First-principles data

Calculations on the reaction Al(CH3)2(Cp)* → Al(CH3)(Cp)* + CH<sub>3</sub>* on Al/Ni-terminated NiAl(110) with harmonic transition-state theory on optB88-vdW//rev-vdW-DF2 (remark: the same calculation in rev-vdW-DF2 missed its lab check on barriers; an adsorbate's ring lies on the surface, and has nearly left its metal) yield a log10(k<sub>f</sub>/s⁻¹) at 200 °C of 11.3, a log10(k<sub>f</sub>/s⁻¹) at 300 °C of 11.7 and a log10(k<sub>f</sub>/s⁻¹) at 400 °C of 12.0.

Calculations on the reaction N2H4* → NH2NH* + H* on Ru(0001) precovered with 2.9 CH2CHCH2 per nm² (1.02 nm² cell) with harmonic transition-state theory on optB88-vdW//rev-vdW-DF2 (remark: the same calculation in rev-vdW-DF2 missed its lab check on clean surfaces' barriers) yield a log10(k<sub>f</sub>/s⁻¹) at 200 °C of 7.3, a log10(k<sub>f</sub>/s⁻¹) at 300 °C of 8.4, a log10(k<sub>f</sub>/s⁻¹) at 400 °C of 9.2 and a 300 °C reverse rate constant per site at unit coverages, log10(k/s⁻¹) of 0.5.

With harmonic transition-state theory on optB88-vdW//rev-vdW-DF2, we obtain for the reaction C2H4* → CH2CH* + H* on Si-terminated HfSi(210) (axes b < c < a) (remark: the same calculation in rev-vdW-DF2 missed its lab check on barriers) a log10(k<sub>f</sub>/s⁻¹) at 200 °C of 5.0, a log10(k<sub>f</sub>/s⁻¹) at 300 °C of 6.1, a log10(k<sub>f</sub>/s⁻¹) at 400 °C of 7.0, a 300 °C reverse rate constant per site at unit coverages, log10(k/s⁻¹) of 5.9 and a log10 of the reactive sticking coefficient at 300 °C of -2.2.

With harmonic transition-state theory on r2SCAN+rVV10//rev-vdW-DF2, we obtain for the reaction Co(Me-amd)2* + H* → Co(Me-amd)* + HMe-amd* on Si-terminated CoSi2(111) precovered with 8.1 H per nm² (1.49 nm² cell, HMe-amd: N,N'-dimethylacetamidine, Me-amd: N,N'-dimethylacetamidinate) (remark: the same calculation in rev-vdW-DF2 missed its lab check on clean surfaces' barriers; it may split as it lands; the layer has a lower arrangement that the search missed; may be too fast, as any rise to the separated fragments isn't counted) a log₁₀(k<sub>1</sub>/s⁻¹), forward step, per site with θ = 1 for each adsorbed reactant, T = 200 °C of 2.5, a log₁₀(k<sub>1</sub>/s⁻¹), forward step, per site with θ = 1 for each adsorbed reactant, T = 300 °C of 4.3 and a log₁₀(k<sub>1</sub>/s⁻¹), forward step, per site with θ = 1 for each adsorbed reactant, T = 400 °C of 5.6.

With harmonic transition-state theory on RPBE//rev-vdW-DF2, we obtain for breakdown of (CH<sub>3</sub>)<sub>3</sub>CNH<sub>2</sub> already adsorbed on Hf/N-terminated HfN(100) into CH<sub>3</sub>C(CH<sub>3</sub>)CH<sub>3</sub>* and NH<sub>2</sub>* a log10(k<sub>f</sub>/s⁻¹) at 200 °C of 0.9, a log10(k<sub>f</sub>/s⁻¹) at 300 °C of 3.1, a log10(k<sub>f</sub>/s⁻¹) at 400 °C of 4.7, a 300 °C reverse rate constant per site at unit coverages, log10(k/s⁻¹) of -3.9 and a log10 of the reactive sticking coefficient at 300 °C of -11.9.

With harmonic transition-state theory on RPBE//rev-vdW-DF2, we obtain for the reaction Pt(CH3)2(CO)2* → Pt(CH2)(CH3)(CO)2* + H* on Si-terminated PtSi(011) (axes b < a < c) precovered with 5.7 Cl per nm² (1.58 nm² cell) (remark: the surface itself rearranges; may be too fast, as any rise to the separated fragments isn't counted; the reactant is unbound in this method, so this means little) a log10(k<sub>f</sub>/s⁻¹) at 200 °C of -14.3, a log10(k<sub>f</sub>/s⁻¹) at 300 °C of -9.8 and a log10(k<sub>f</sub>/s⁻¹) at 400 °C of -6.7.

Calculations on the reaction Ta(NH2)I4* → Ta(NH2)I3* + I* on N-terminated ε-TaN(10-11) with harmonic transition-state theory on optB88-vdW//rev-vdW-DF2 (remark: the same calculation in rev-vdW-DF2 missed its lab check on barriers) yield a log10(k<sub>f</sub>/s⁻¹) at 200 °C of 11.8, a log10(k<sub>f</sub>/s⁻¹) at 300 °C of 11.9, a log10(k<sub>f</sub>/s⁻¹) at 400 °C of 11.9 and a 300 °C reverse rate constant per site at unit coverages, log10(k/s⁻¹) of 0.6.

With harmonic transition-state theory on RPBE//rev-vdW-DF2, we obtain for CH<sub>3</sub>CH<sub>2</sub>CH<sub>2</sub>* → CH<sub>3</sub>CH<sub>2</sub>CH* + H* on Rh(100) a log10(k<sub>f</sub>/s⁻¹) at 200 °C of 10.5, a log10(k<sub>f</sub>/s⁻¹) at 300 °C of 11.0, a log10(k<sub>f</sub>/s⁻¹) at 400 °C of 11.3 and a 300 °C reverse rate constant per site at unit coverages, log10(k/s⁻¹) of 7.9.

Calculations on the reaction HCHO* → HCO* + H* on Mo(110) precovered with 10.7 F per nm² (1.12 nm² cell) with harmonic transition-state theory on optB88-vdW//rev-vdW-DF2 (remark: the same calculation in rev-vdW-DF2 missed its lab check on clean surfaces' barriers; the layer rearranges into a higher form than its reference, and a lower one may exist; the layer has a lower arrangement that the search missed) yield a log10(k<sub>f</sub>/s⁻¹) at 200 °C of 9.2, a log10(k<sub>f</sub>/s⁻¹) at 300 °C of 9.9, a log10(k<sub>f</sub>/s⁻¹) at 400 °C of 10.4 and a 300 °C reverse rate constant per site at unit coverages, log10(k/s⁻¹) of 5.1.

Calculations on the reaction Ir(Me-amd)(CO)2* → Ir(CH3NC(CH3)NCH2)(CO)2* + H* on Ir(111) precovered with 1.9 Me-amd per nm² (1.61 nm² cell, Me-amd: N,N'-dimethylacetamidinate) with harmonic transition-state theory on RPBE//rev-vdW-DF2 (remark: may be too fast, as any rise to the separated fragments isn't counted; the reactant is unbound in this method, so this means little) yield a log10(k<sub>f</sub>/s⁻¹) at 200 °C of 7.3, a log10(k<sub>f</sub>/s⁻¹) at 300 °C of 8.3 and a log10(k<sub>f</sub>/s⁻¹) at 400 °C of 9.0.

Calculations on the reaction AlH(dmap)* → AlH* + dmap* on Al/Cu-terminated η2-CuAl(001) (axes b < c < a) (dmap: 1-dimethylamino-2-propoxide) with harmonic transition-state theory on r2SCAN+rVV10//rev-vdW-DF2 (remark: the same calculation in rev-vdW-DF2 missed its lab check on barriers) yield a log10(k<sub>f</sub>/s⁻¹) at 200 °C of -2.7, a log10(k<sub>f</sub>/s⁻¹) at 300 °C of 0.1, a log10(k<sub>f</sub>/s⁻¹) at 400 °C of 2.0 and a 300 °C reverse rate constant per site at unit coverages, log10(k/s⁻¹) of 5.2.

With harmonic transition-state theory on rev-vdW-DF2, we obtain for the reaction HMe-amd* → Me-amd* + H* on Ni/Si-terminated NiSi(010) (axes b < a < c) (HMe-amd: N,N'-dimethylacetamidine, Me-amd: N,N'-dimethylacetamidinate) (remark: this method missed its lab check on barriers) a log10(k<sub>f</sub>/s⁻¹) at 200 °C of 6.1, a log10(k<sub>f</sub>/s⁻¹) at 300 °C of 7.4, a log10(k<sub>f</sub>/s⁻¹) at 400 °C of 8.4, a 300 °C reverse rate constant per site at unit coverages, log10(k/s⁻¹) of 1.7 and a log10 of the reactive sticking coefficient at 300 °C of 0.0.

Calculations on AlH(CH<sub>2</sub>CHCH<sub>2</sub>)(ads) → Al(CH<sub>2</sub>CHCH<sub>2</sub>)(ads) + H(ads) on Al-terminated Ni<sub>2</sub>Al<sub>3</sub>(10-11) with harmonic transition-state theory on r2SCAN+rVV10//rev-vdW-DF2 (remark: the same calculation in rev-vdW-DF2 missed its lab check on barriers) yield a log10(k<sub>f</sub>/s⁻¹) at 200 °C of 9.3, a log10(k<sub>f</sub>/s⁻¹) at 300 °C of 10.0, a log10(k<sub>f</sub>/s⁻¹) at 400 °C of 10.5 and a 300 °C reverse rate constant per site at unit coverages, log10(k/s⁻¹) of 11.3.

Calculations on the reaction Mo(N(CH3)2)4* → Mo(N(CH3)2)3* + N(CH3)2* on Mo/Si-terminated tetragonal MoSi2(110) with harmonic transition-state theory on optB88-vdW//rev-vdW-DF2 (remark: the same calculation in rev-vdW-DF2 missed its lab check on barriers) yield a log10(k<sub>f</sub>/s⁻¹) at 200 °C of 4.6, a log10(k<sub>f</sub>/s⁻¹) at 300 °C of 6.5, a log10(k<sub>f</sub>/s⁻¹) at 400 °C of 7.8, a 300 °C reverse rate constant per site at unit coverages, log10(k/s⁻¹) of -2.2 and a log10 of the reactive sticking coefficient at 300 °C of 0.0.

With harmonic transition-state theory on rev-vdW-DF2, we obtain for the reaction Si(CH3)3(N(C(CH3)(NCH(CH3)2))(CH(CH3)2))* → Si(CH3)2(N(C(CH3)(NCH(CH3)2))(CH(CH3)2))* + CH3* on Co(0001) (remark: this method missed its lab check on barriers) a log10(k<sub>f</sub>/s⁻¹) at 200 °C of -3.0, a log10(k<sub>f</sub>/s⁻¹) at 300 °C of -0.9, a log10(k<sub>f</sub>/s⁻¹) at 400 °C of 0.5, a 300 °C reverse rate constant per site at unit coverages, log10(k/s⁻¹) of -7.9 and a log10 of the reactive sticking coefficient at 300 °C of -11.1.

With harmonic transition-state theory on rev-vdW-DF2, we obtain for the reaction Zr(CH3O)(MeCp)2(CH3)* + H* → Zr(CH3O)(MeCp)(CH3)* + MeCpH* on Si-terminated ZrSi2(021) (axes c < a < b) (MeCpH: 1-methylcyclopentadiene) (remark: this method missed its lab check on barriers; the path may rise further; only an estimate, as no saddle converged) a log₁₀(k<sub>1</sub>/s⁻¹), forward step, per site with θ = 1 for each adsorbed reactant, T = 200 °C of -10.0, a log₁₀(k<sub>1</sub>/s⁻¹), forward step, per site with θ = 1 for each adsorbed reactant, T = 300 °C of -5.9, a log₁₀(k<sub>1</sub>/s⁻¹), forward step, per site with θ = 1 for each adsorbed reactant, T = 400 °C of -3.0 and a 300 °C reverse rate constant per site at unit coverages, log10(k/s⁻¹) of -9.1.

With harmonic transition-state theory on rev-vdW-DF2, we obtain for the reaction Ru(C6H6)(chd)* → Ru(cyclo[CCHCHCHCHCH])(chd)* + H* on Al-terminated RuAl(100) precovered with 1.9 CH3CH(CH2)CH3 per nm² (1.61 nm² cell, chd: 1,3-cyclohexadiene) (remark: this method missed its lab check on clean surfaces' barriers; the barrier may be too low, as DFT didn't follow the whole path; may be too fast, as any rise to the separated fragments isn't counted) a log10(k<sub>f</sub>/s⁻¹) at 200 °C of 8.6, a log10(k<sub>f</sub>/s⁻¹) at 300 °C of 9.3 and a log10(k<sub>f</sub>/s⁻¹) at 400 °C of 9.9.

Calculations on the reaction SiH2I2* → SiHI2* + H* on Si-terminated NbSi2(10-12) precovered with 5.2 I per nm² (1.53 nm² cell) with harmonic transition-state theory on r2SCAN+rVV10//rev-vdW-DF2 (remark: the same calculation in rev-vdW-DF2 missed its lab check on clean surfaces' barriers; the surface itself rearranges) yield a log10(k<sub>f</sub>/s⁻¹) at 200 °C of 4.7, a log10(k<sub>f</sub>/s⁻¹) at 300 °C of 6.0, a log10(k<sub>f</sub>/s⁻¹) at 400 °C of 6.9 and a 300 °C reverse rate constant per site at unit coverages, log10(k/s⁻¹) of 4.7.

With harmonic transition-state theory on RPBE//rev-vdW-DF2, we obtain for SiHCl<sub>3</sub>* → SiCl<sub>3</sub>* + H* on CoSi(100) (Co/Si-terminated) with 1.3 nm⁻² of preadsorbed N,N'-diisopropylacetamidinate (1.56 nm² cell, iPr-amd: N,N'-diisopropylacetamidinate) (remark: may be too fast, as any rise to the separated fragments isn't counted; the reactant is unbound in this method, so this means little) a log10(k<sub>f</sub>/s⁻¹) at 200 °C of 7.4, a log10(k<sub>f</sub>/s⁻¹) at 300 °C of 8.3 and a log10(k<sub>f</sub>/s⁻¹) at 400 °C of 9.0.

With harmonic transition-state theory on RPBE//rev-vdW-DF2, we obtain for the reaction MoOI3* → MoOI2* + I* on Si-terminated Mo5Si3(110) (remark: the barrier may be too low, as DFT didn't follow the whole path) a log10(k<sub>f</sub>/s⁻¹) at 200 °C of 10.0, a log10(k<sub>f</sub>/s⁻¹) at 300 °C of 10.4, a log10(k<sub>f</sub>/s⁻¹) at 400 °C of 10.8 and a 300 °C reverse rate constant per site at unit coverages, log10(k/s⁻¹) of 3.0.

Calculations on the reaction SiH2Cl2* → SiHCl2* + H* on Ni-terminated δ-Ni2Si(100) (axes b < a < c) precovered with 5.7 Cl per nm² (1.05 nm² cell) with harmonic transition-state theory on RPBE//rev-vdW-DF2 (remark: the layer rearranges into a higher form than its reference, and a lower one may exist) yield a log10(k<sub>f</sub>/s⁻¹) at 200 °C of 9.8, a log10(k<sub>f</sub>/s⁻¹) at 300 °C of 10.4, a log10(k<sub>f</sub>/s⁻¹) at 400 °C of 10.8 and a 300 °C reverse rate constant per site at unit coverages, log10(k/s⁻¹) of 9.3.

Calculations on the reaction Zr(CH3O)(MeCp)2* → Zr(MeCp)2* + CH3O* on Al-terminated D023-ZrAl3(110) with harmonic transition-state theory on r2SCAN+rVV10//rev-vdW-DF2 (remark: the same calculation in rev-vdW-DF2 missed its lab check on barriers; the barrier may be far too high, as the path may not begin at the reactant's lowest pose) yield a log10(k<sub>f</sub>/s⁻¹) at 200 °C of 0.3, a log10(k<sub>f</sub>/s⁻¹) at 300 °C of 2.7, a log10(k<sub>f</sub>/s⁻¹) at 400 °C of 4.3 and a 300 °C reverse rate constant per site at unit coverages, log10(k/s⁻¹) of 1.9.

With harmonic transition-state theory on RPBE//rev-vdW-DF2, we obtain for the reaction Cu(P(CH3)3)(Cp)* + H* → Cu(P(CH3)3)* + CpH* on Cu(111) (remark: only an estimate, as no saddle converged) a log₁₀(k<sub>1</sub>/s⁻¹), forward step, per site with θ = 1 for each adsorbed reactant, T = 200 °C of 6.4, a log₁₀(k<sub>1</sub>/s⁻¹), forward step, per site with θ = 1 for each adsorbed reactant, T = 300 °C of 7.6, a log₁₀(k<sub>1</sub>/s⁻¹), forward step, per site with θ = 1 for each adsorbed reactant, T = 400 °C of 8.5 and a 300 °C reverse rate constant per site at unit coverages, log10(k/s⁻¹) of 8.1.

With harmonic transition-state theory on r2SCAN+rVV10//rev-vdW-DF2, we obtain for the reaction Al(acac)(CH3)2* → Al(CH3)2* + acac* on Al/Cu-terminated θ-CuAl2(101) (acac: acetylacetonate) (remark: the same calculation in rev-vdW-DF2 missed its lab check on barriers; the barrier may be far too high, as the path may not begin at the reactant's lowest pose; DFT didn't follow the whole path) a log10(k<sub>f</sub>/s⁻¹) at 200 °C of 5.7, a log10(k<sub>f</sub>/s⁻¹) at 300 °C of 7.2, a log10(k<sub>f</sub>/s⁻¹) at 400 °C of 8.2, a 300 °C reverse rate constant per site at unit coverages, log10(k/s⁻¹) of 7.0 and a log10 of the reactive sticking coefficient at 300 °C of -1.6.